Calculated properties

1. gas-phase CrO2Cl2 + AlH3 ligand-exchange product complex before dissociation into CrH(O)2Cl and AlH2Cl, total electron spin 0: PW6B95-D3(BJ)//ωB97X-D3(BJ) (remark: not checked against measurements) H − H(separated reactants) at 298 K -213.4 kJ/mol
2. encounter complex in the gas-phase protolytic reaction of MoCl4 with N2H4 yielding Mo(NH2NH)Cl3 and HCl, S = 1: PBE0-D3(BJ)//ωB97X-D3(BJ) (remark: not checked against measurements) H − H(separated reactants) at 298 K -116.5 kJ/mol
3. intermediate of the gas-phase reaction RuCp2 + Si(NH2)4 → Ru(NH2)Cp + Si(NH2)3(cyclo[CHCHCHCHCH]), singlet, with both the old and the new bonds; second reactant: a molecular model of an amino group; surface modeled: silicon nitride: PW6B95-D3(BJ)//ωB97X-D3(BJ) (remark: not checked against measurements) H − H(separated reactants) at 298 K 193.5 kJ/mol
4. the reactant complex of the gas-phase reaction Ru(C2H5)Cp(CO)2 + HOSiH2OSiH2OH → Ru(OSiH2OSiH2OH)Cp(CO)2 + C2H6, singlet; second reactant: a molecular model of a pair of neighbouring silanols; surface modeled: silica: PBE0-D3(BJ)//ωB97X-D3(BJ) (remark: not checked against measurements) H − H(separated reactants) at 298 K -29.5 kJ/mol
5. reactant complex of the gas-phase ligand exchange WH2Cp2 + Al(CH3)3 → WH(CH3)Cp2 + AlH(CH3)2, total electron spin 0: r2SCAN-D4//ωB97X-D3(BJ) (remark: not checked against measurements) H − H(separated reactants) at 298 K -69.4 kJ/mol
6. association complex formed by SiCl4 and Al(C2H5)3 in the gas phase before they exchange ligands to yield SiCl3CH2CH3 and Al(C2H5)2Cl, total electron spin 0: ωB97M-V//ωB97X-D3(BJ) (remark: not checked against measurements) H − H(separated reactants) at 298 K -23.0 kJ/mol
7. product complex of the gas-phase reaction Si(CH3)2(N(CH3)2)2 + Si(NH2)(OSiH3)3 → Si(CH3)2(N(CH3)2)(NHSi(OSiH3)3) + HN(CH3)2, singlet; second reactant: a molecular model of an amino group on oxide; surface modeled: silicon oxynitride: PW6B95-D3(BJ)//ωB97X-D3(BJ) (remark: not checked against measurements) H − H(separated reactants) at 298 K -63.6 kJ/mol
8. reactant complex (RC) for MoCl4 + (CH3)2NNH2 → Mo(CH3N(CH3)NH)Cl3 + HCl (protolysis, gas phase), S = 1: r2SCAN-D4//ωB97X-D3(BJ) (remark: not checked against measurements) H − H(separated reactants) at 298 K -108.3 kJ/mol
9. association complex formed by Co(CH2CHCH2)(CO)3 and BH3 in the gas phase before they exchange ligands to yield CoH(CO)3 and BH2CH2CHCH2, total electron spin 0: PBE0-D3(BJ)//ωB97X-D3(BJ) (remark: not checked against measurements) H − H(separated reactants) at 298 K -69.6 kJ/mol
10. intermediate in the gas-phase ligand-exchange reaction Rh(CH2CHCH2)(CO)2 + Si2H6 → RhH(CO)2 + CH2CHCH2SiH2SiH3, S = 0, has the new Rh–H bond and the Rh–C bond to be cleaved, lacks the other reacting bonds: PW6B95-D3(BJ)//ωB97X-D3(BJ) (remark: not checked against measurements) H − H(separated reactants) at 298 K -11.8 kJ/mol
11. reactant complex of the gas-phase abstraction Pt(CH3)3Cp + OH → Pt(CH2)(CH3)2Cp + H2O, doublet spin state: r2SCAN-D4//ωB97X-D3(BJ) (remark: not checked against measurements) H − H(separated reactants) at 298 K -23.3 kJ/mol
12. post-abstraction complex for ReCl5 + H → ReCl4 + HCl (gas phase), quartet state: PBE0-D3(BJ)//ωB97X-D3(BJ) (remark: not checked against measurements; strong spin-orbit coupling is left out) H − H(separated reactants) at 298 K -193.7 kJ/mol
13. reactant complex of the gas-phase reaction MoCp2 + SiH3OH → MoH(OSiH3)Cp2, triplet; second reactant: a molecular model of a lone silanol, in its smallest model; surface modeled: silica: ωB97M-V//ωB97X-D3(BJ) (remark: not checked against measurements) H − H(separated reactants) at 298 K -26.5 kJ/mol
14. reactant complex of the gas-phase protolysis Al(CH3CH(CH3)O)(CH3)2 + N2H4 → Al(NH2NH)(CH3)2 + CH3CH(CH3)OH, total electron spin 0: r2SCAN-D4//ωB97X-D3(BJ) (remark: not checked against measurements) H − H(separated reactants) at 298 K -112.5 kJ/mol
15. association complex formed by RhCl(CO)2 and Al(C2H5)3 in the gas phase before they exchange ligands to yield Rh(C2H5)(CO)2 and Al(C2H5)2Cl, total electron spin 0: ωB97M-V//ωB97X-D3(BJ) (remark: not checked against measurements) H − H(separated reactants) at 298 K -141.6 kJ/mol
16. the reactant complex of the gas-phase ligand exchange Si(CH3)3(N(CH3)2) + AlCl3 → SiCl(CH3)2(N(CH3)2) + Al(CH3)Cl2, singlet: r2SCAN-D4//ωB97X-D3(BJ) (remark: not checked against measurements) H − H(separated reactants) at 298 K -165.4 kJ/mol
17. complex of Ga(CH3)3 with atomic hydrogen that precedes the gas-phase abstraction yielding Ga(CH2)(CH3)2 and H2, doublet spin state: ωB97M-V//ωB97X-D3(BJ) (remark: not checked against measurements) H − H(separated reactants) at 298 K -37.4 kJ/mol
18. reactant complex of the gas-phase ligand exchange WH2Cp2 + AlH3 → WH3Cp + AlH2Cp, total electron spin 0: PW6B95-D3(BJ)//ωB97X-D3(BJ) (remark: not checked against measurements; strong spin-orbit coupling is left out) H − H(separated reactants) at 298 K -105.3 kJ/mol
19. the product complex of the gas-phase reaction Ru(C2H5)Cp(CO)2 + Si(NH2)4 → Ru(NHSi(NH2)3)(C2H5)(CO)2 + CpH, singlet; second reactant: a molecular model of an amino group; surface modeled: silicon nitride: PW6B95-D3(BJ)//ωB97X-D3(BJ) (remark: not checked against measurements) H − H(separated reactants) at 298 K 73.2 kJ/mol
20. intermediate in the gas-phase ligand-exchange reaction Ta(CH3)3Cl2 + AlH3 → TaH(CH3)3Cl + AlH2Cl, spin multiplicity 1, containing both the breaking and the forming bonds: PBE0-D3(BJ)//ωB97X-D3(BJ) (remark: not checked against measurements) H − H(separated reactants) at 298 K -92.5 kJ/mol
21. gas-phase NbBr5 + AlH(CH3)2 ligand-exchange product complex before dissociation into NbHBr4 and Al(CH3)2Br, total electron spin 0: PW6B95-D3(BJ)//ωB97X-D3(BJ) (remark: not checked against measurements) H − H(separated reactants) at 298 K -144.2 kJ/mol
22. reactant complex of the gas-phase abstraction Rh(acac)3 + OH → Rh(CH3C(O)CHC(CH2)O)(acac)2 + H2O, doublet; acac: acetylacetonate: r2SCAN-D4//ωB97X-D3(BJ) (remark: not checked against measurements) H − H(separated reactants) at 298 K -57.0 kJ/mol
23. an intermediate of the gas-phase oxidative addition Ru(C6H6) + H2 → RuH2(C6H6), triplet, with both the old and the new bonds: PW6B95-D3(BJ)//ωB97X-D3(BJ) (ωB97X-V for some structures) (remark: not checked against measurements) H − H(separated reactants) at 298 K -70.7 kJ/mol
24. the reactant complex of the gas-phase reaction Ru(C6H6) + Si(OH)4 → RuH(OSi(OH)3)(C6H6), triplet; second reactant: a molecular model of a silanol, in a model with no Si-H; surface modeled: silica: ωB97M-V//ωB97X-D3(BJ) (ωB97X-V for some structures) (remark: not checked against measurements) H − H(separated reactants) at 298 K -69.6 kJ/mol
25. reactant complex of the gas-phase abstraction Ru(EtCp)(dmpd) + OH → Ru(cyclo[C(CHCH3)CHCHCHCH])(dmpd) + H2O, doublet; dmpd: 2,4-dimethylpentadienyl: ωB97M-V//ωB97X-D3(BJ) (remark: not checked against measurements) H − H(separated reactants) at 298 K -40.1 kJ/mol
26. product complex of the gas-phase protolysis Rh(CH2CHCHCH2)Cp + N2H4 → Rh(CH2CHCHCH2)(NH2NH) + CpH, total electron spin 0: ωB97M-V//ωB97X-D3(BJ) (remark: not checked against measurements) H − H(separated reactants) at 298 K 95.2 kJ/mol
27. pre-addition complex of MoOCl3 with H2O en route to Mo(OH)2Cl3 in the gas phase, doublet spin state: r2SCAN-D4//ωB97X-D3(BJ) (remark: not checked against measurements) H − H(separated reactants) at 298 K -85.5 kJ/mol
28. reactant complex of the gas-phase reaction HfCp2Cl2 + SiH3NHSiH3 → Hf(N(SiH3)2)CpCl2 + CpH, singlet; second reactant: a molecular model of an imide bridge; surface modeled: silicon nitride: ωB97M-V//ωB97X-D3(BJ) (remark: not checked against measurements) H − H(separated reactants) at 298 K -30.2 kJ/mol
29. intermediate of the gas-phase reaction Zr(N(CH3)2)4 + cyclo[NHSiH2NHSiH2] → Zr(NHSiH2NHSiH2N(CH3)2)(N(CH3)2)3, singlet, with both the old and the new bonds; second reactant: a molecular model of a silazane ring of two Si; surface modeled: silicon nitride: PBE0-D3(BJ)//ωB97X-D3(BJ) (remark: not checked against measurements; a structure keeps a stray imaginary mode) H − H(separated reactants) at 298 K -77.1 kJ/mol
30. the product complex of the gas-phase ligand exchange Al(C2H5)3 + AlH3 → AlH(C2H5)2 + AlH2(C2H5), singlet: r2SCAN-D4//ωB97X-D3(BJ) (remark: not checked against measurements) H − H(separated reactants) at 298 K -154.0 kJ/mol
31. reactant complex of the gas-phase oxidative addition RhCp(CO) + SiH2Cl2 → RhH(SiHCl2)Cp(CO), total electron spin 0: PW6B95-D3(BJ)//ωB97X-D3(BJ) (remark: not checked against measurements) H − H(separated reactants) at 298 K -86.9 kJ/mol
32. intermediate in the gas-phase ligand-exchange reaction ZrF4 + BH3 → ZrHF3 + BH2F, spin multiplicity 1, containing both the breaking and the forming bonds: r2SCAN-D4//ωB97X-D3(BJ) (remark: not checked against measurements) H − H(separated reactants) at 298 K -72.7 kJ/mol